Crystal	Space group	Case	measured	Functional	Remark	Result
ZnSnSb2	I-42d	Bi substituting for Sb, 1 in 16	undoped ZnSnSb2 (chalcopyrite, I-42d): band gap = 0.4 eV	HSE06	-	calculated widest gap near the Fermi level 0.394 eV; calculated gap between filled and empty levels 0.394 eV
orthorhombic NbMoCo2Si2	Pmn2_1	-	-	PET-OMat-S (machine-learned potential)	-	bulk modulus 222 GPa
tetragonal ZrPbO4(110) surface	I4_1/a	5.5 Å film	-	r2SCAN+rVV10	-	ionization energy 6.11 eV
orthorhombic KNaPdSe2(110) surface	Cmc2_1	3.6 Å film	-	HISS	-	calculated band gap 1.94 eV
ZrPdSn	P63/mmc	(11-20) surface, 9.3 Å film	-	r²SCAN	-	work function 4.42 eV
monoclinic InGa2Al3P6(100) surface	C2	11.7 Å film	-	N12-SX	-	ionization energy 6.00 eV
tetragonal Co4Ga3Ge(110) surface	P4/mmm	10.0 Å film	-	r²SCAN	doubtful	work function 4.62 eV
chalcopyrite AgGaSe2	-	iron incorporated on the gallium sublattice (Fe_{Ga}), 25% Fe	-	r²SCAN	-	net spin moment of the cell 5 μB; largest spin moment on one atom 3.685 μB
chalcopyrite ZnGeP2	-	lead incorporated on the germanium sublattice (Pb_{Ge}), 25% Pb	undoped ZnGeP2 (chalcopyrite, I-42d): band gap = 2.2 eV (298 K)	HSE06	-	calculated widest gap near the Fermi level 1.426 eV; calculated gap between filled and empty levels 1.426 eV
α-PbO2-type MgF2	-	silver incorporated on the magnesium sublattice (Ag_{Mg}), 1 in 8	-	WC	doubtful: it includes the strain energy of another functional's geometry	substitution energy 8.10 eV
tetragonal BiSO	I4/mmm	-	-	MACE-MPA-0 (machine-learned potential)	-	elastic constant C44 10.86 GPa; Poisson's ratio (Hill average) 0.369
alpha-Mg3N2	-	germanium incorporated on the nitrogen sublattice (Ge_{N}) (site 2 of 2), 1 in 16	undoped Mg3N2 (anti-bixbyite, Ia-3): band gap = 2.8 eV	GW (G0W0 from r2SCAN)	doubtful	calculated widest gap near the Fermi level 1.078 eV
MoW5S3Te9	P3	close pair	-	B3LYP	doubtful: it includes the strain energy of another functional's geometry	interaction energy of the pair (negative for attraction) 0.009 eV
hexagonal Y3PdIn2Al3(10-10) surface	P-62m	18.5 Å film	-	vdW-DF3-opt2	doubtful: it includes the strain energy of another functional's geometry	surface energy 1.33 J/m²
rhombohedral V7Al	R-3m	zinc incorporated on the aluminum sublattice (Zn_{Al}), 1 in 4	-	PBEsol	-	substitution energy 0.53 eV
V2NbMoTe8	Pmm2	neutral H interstitial, 24-atom cell	-	r2SCAN+rVV10	-	density of states within about 0.4 eV of the Fermi level 0.359 states/eV per atom; spin polarisation near the Fermi level 29.90 %; net spin moment of the cell 3.502 μB; largest spin moment on one atom 1.327 μB